Computed values

Crystal & Symmetry & Functional & Remark & E$_{form}$ [eV atom⁻¹] & experiment \\
\hline
PbSi$_{8}$C & R3m & PET-MAD-S 1.6 (machine-learned potential) & - & 0.38 & - \\
K$_{2}$LiBi & Cmcm & WC & - & -0.49 & - \\
alpha-WB & I4$_{1}$/amd & MACE-MPA-0 (machine-learned potential) & - & -0.39 & formation enthalpy = -66.1 kJ/mol (tetragonal, 298 K) \\
Hg3CdS2Se2 & Cmm2 & TM & doubtful: it includes the strain energy of another functional's geometry & -0.22 & - \\